Simulation summary

Calculations on F on O's site next to La on Hf's site in HfZrO4 in Pc (polar orthorhombic phase, Hf and Zr in alternate (001) planes, charge 0, on the O site with 2 Hf at 2.04 to 2.13 Å and 1 Zr at 2.17 Å, atom: Hf with 6 O at 2.08 to 2.23 Å and 1 F at 2.10 Å, 2.1 Å from the defect) with PBEsol ΔSCF on r²SCAN geometries (remark: such values missed their lab check, which had only other elements; the frozen core may make Hf's shifts 10 to 20% too large) yield a binding-energy shift of the Hf 4f photoemission peak from its position in the defect-free material of 0.27 eV.
Calculations on a Hf atom (bonded to 5 O at 1.90 to 2.19 Å; 2.1 Å from the defect's centre; 1.7 Å into the monoclinic HfO2 from the interface) at an O vacancy (charge 0; 3.5 Å into the monoclinic HfO2 from the interface) in a stack of amorphous SiO2 with a monoclinic HfO2(001) overlayer with r²SCAN ΔSCF on HSE06 geometries (remark: atoms' shifts narrowly missed their lab check; one small model of the interface; the frozen core made Hf's shifts 21% too large in test molecules) yield a defect-induced shift in the Hf 4f binding energy of the same atom of -0.78 eV.